Simulation summary

DFT-PBEsol run on iron (space group Im-3m), fully relaxed (123)[11-1] shear deformation finished: min. phonon freq. (17.5% shear strain, small-supercell q-points, excl. Γ acoustic modes, imaginary if < 0) = 3.81 THz
DFT-r2SCAN run on vanadium disilicide (space group P6222), C40 structure, (0001)[-12-10] shear, all other stress components relaxed finished: minimum optical phonon frequency at Γ (19.2% shear strain, imaginary shown as negative) = 2.66 THz
DFT-r2SCAN run on boron phosphide (space group F-43m), fully relaxed (111)[-1-12] shear deformation finished: min. phonon freq. (24.5% shear strain, small-supercell q-points, excl. Γ acoustic modes, imaginary if < 0) = 6.36 THz
DFT-r2SCAN run on zirconium nitride (space group Fm-3m), fully relaxed (110)[001] shear deformation (remark: past the first instability in r2SCAN) finished: min. phonon freq. (35% shear strain, small-supercell q-points, excl. Γ acoustic modes, imaginary if < 0) = -0.62 THz, min. phonon freq. (38.5% shear strain, small-supercell q-points, excl. Γ acoustic modes, imaginary if < 0) = -2.22 THz
DFT-r2SCAN run on nickel trialuminide (space group Pnma), Fe3C type, c < a < b setting, pulled along [010] with all other stress components zero (remark: past the first instability in r2SCAN) finished: ν_min of the Γ optical modes at 12.5% tensile strain, imaginary as negative = 2.94 THz
DFT-r2SCAN run on Mo2C (space group Pbcn), ζ-Fe2N-type structure, axes a < c < b, in tension along [001], other stresses relaxed (remark: past the first instability in r2SCAN) finished: lowest vibrational frequency of a small supercell strained 15% in tension (rigid translations removed, imaginary shown as negative) = -1.27 THz, lowest vibrational frequency of a small supercell strained 17.5% in tension (rigid translations removed, imaginary shown as negative) = -2.08 THz
DFT-r2SCAN run on ruthenium (space group P63/mmc), stretched equally in all directions within (11-20), thickness unconstrained finished: lowest phonon frequency at 4% biaxial strain (small-supercell wavevectors, translational modes excluded, negative if imaginary) = 2.44 THz, lowest phonon frequency at 6% biaxial strain (small-supercell wavevectors, translational modes excluded, negative if imaginary) = 1.43 THz
DFT-r2SCAN run on tantalum nitride (space group P-6m2), WC-type phase, compressed in the [0001] direction under uniaxial stress conditions (remark: past the first instability in r2SCAN) finished: lowest normal-mode frequency of a small supercell at 20% compression strain (center-of-mass translations omitted, negative for an unstable mode) = -0.85 THz
DFT-r2SCAN run on cobalt disilicide (space group Fm-3m), cubic fluorite, shear plane (111), shear direction [11-2], all other σ_ij = 0 (remark: past the first instability in r2SCAN) finished: min. phonon freq. (21% shear strain, small-supercell q-points, excl. Γ acoustic modes, imaginary if < 0) = 0.26 THz, min. phonon freq. (24.5% shear strain, small-supercell q-points, excl. Γ acoustic modes, imaginary if < 0) = -1.35 THz, min. phonon freq. (28% shear strain, small-supercell q-points, excl. Γ acoustic modes, imaginary if < 0) = -1.96 THz
DFT-r2SCAN run on Si2N2O (space group Cmc21), sinoite structure, axes c < b < a, in tension along [001], other stresses relaxed finished: lowest vibrational frequency of a small supercell strained 17.5% in tension (rigid translations removed, imaginary shown as negative) = 3.44 THz
DFT-r2SCAN run on RuSi (space group Pm-3m), in biaxial tension in (100), equal strains in the plane, free along its normal finished: lowest phonon frequency at 4% biaxial strain (small-supercell wavevectors, translational modes excluded, negative if imaginary) = 2.34 THz, lowest phonon frequency at 6% biaxial strain (small-supercell wavevectors, translational modes excluded, negative if imaginary) = 1.32 THz
DFT-r2SCAN run on NaCl (space group Fm-3m), in shear on (111) along [11-2], other stresses relaxed (remark: past the first instability in r2SCAN) finished: min. phonon freq. (28% shear strain, small-supercell q-points, excl. Γ acoustic modes, imaginary if < 0) = -1.61 THz, min. phonon freq. (31.5% shear strain, small-supercell q-points, excl. Γ acoustic modes, imaginary if < 0) = -2.50 THz, min. phonon freq. (35% shear strain, small-supercell q-points, excl. Γ acoustic modes, imaginary if < 0) = -3.06 THz
DFT-r2SCAN run on CdTe (space group F-43m), in shear on (111) along [-1-12], other stresses relaxed (remark: past the first instability in r2SCAN) finished: min. phonon freq. (28% shear strain, small-supercell q-points, excl. Γ acoustic modes, imaginary if < 0) = 0.59 THz, min. phonon freq. (31.5% shear strain, small-supercell q-points, excl. Γ acoustic modes, imaginary if < 0) = 0.46 THz, min. phonon freq. (35% shear strain, small-supercell q-points, excl. Γ acoustic modes, imaginary if < 0) = 0.26 THz
r2SCAN+rVV10 run on hafnium disulfide (space group P-3m1), 1T, shear along [1-100] on (0001), with the other stress components fully relaxed (remark: the indices depend on the axes' setting, which may be turned 180° about c from the usual one) finished: min. phonon freq. (7% shear strain, small-supercell q-points, excl. Γ acoustic modes, imaginary if < 0) = 1.51 THz
DFT-r2SCAN run on niobium trialuminide (space group I4/mmm), D0₂₂, shear (010)/[100], all other stress components relaxed finished: min. phonon freq. (24.5% shear strain, small-supercell q-points, excl. Γ acoustic modes, imaginary if < 0) = 0.99 THz